Simulation summary

* monoclinic PtPd₂NiGe₄ in Pm: HSE06 hybrid DFT mean density of states in a window of roughly ±0.2 eV centred on EF 0.220 states/eV per atom
* monoclinic In₃Ga₂AlP₆ in Pm: r2SCAN meta-GGA orientationally averaged effective hole mass (harmonic average) 0.255 m₀
* tetragonal BaRu₂SiP in I4mm: rSCAN (remark: doubtful: it includes the strain energy of another functional's geometry) formation enthalpy -0.9 eV atom⁻¹
* tetragonal MnFeSn₂ in P4/mmm: GGA-PBEsol (remark: not the ground state) mean density of states in a window of roughly ±0.2 eV centred on EF 1.087 states/eV per atom, average Fermi velocity 2.664 10⁵ m/s, spin polarization near the Fermi level -45.93 %, maximum atom-resolved spin moment 2.538 μB
* monoclinic Na₂LaSbSe₄ in P2/m: PET-MAD-S 1.6 (machine-learned potential) formation enthalpy -1.4 eV atom⁻¹
* tetragonal CsNaMnCl₄Br₂ in I4̄m2: revTPSS (remark: doubtful: it includes the strain energy of another functional's geometry) formation enthalpy -1.3 eV atom⁻¹
* monoclinic ReAu₃Cu in C2/c, biaxial ε∥ = -3%, (100) plane: r2SCAN meta-GGA (remark: doubtful: the cells may differ in a second way, such as a distortion that only some of them made, so their differences needn't come from the stated change) mean density of states in a window of roughly ±0.2 eV centred on EF 0.467 states/eV per atom, spin polarization near the Fermi level 22.38 %, maximum atom-resolved spin moment 1.776 μB
* SnMo2Se8 in P-3m1: HSE03+SOC computed band gap 0.0 eV
* NbCrIr6 in P4/mmm: r2SCAN meta-GGA mean density of states in a window of roughly ±0.2 eV centred on EF 0.631 states/eV per atom, spin polarization near the Fermi level 35.66 %, maximum atom-resolved spin moment 2.564 μB
* orthorhombic SiTe in Imma: r²SCAN+D3(BJ) density ρ 4.163 g/cm³, avg. NN distance rNN 2.451 angstrom, unit-cell parameter a 3.823 angstrom, lattice parameter b 4.063 angstrom, c lattice constant 15.99 angstrom, Te-site bond length averaged over the 2 nearest neighbours 2.523 angstrom
* rhombohedral CoSc₂O in R3̄m: r2SCAN meta-GGA mean density of states in a window of roughly ±0.2 eV centred on EF 0.697 states/eV per atom, average Fermi velocity 2.972 10⁵ m/s, Hill-averaged shear modulus GH 62.95 GPa, aggregate Young's modulus Y (VRH) 163.9 GPa, C11 229.4 GPa, C12 91.19 GPa
* hexagonal CsSrSb in P6₃/mmc: PBEsol+D3 formation enthalpy -0.8 eV atom⁻¹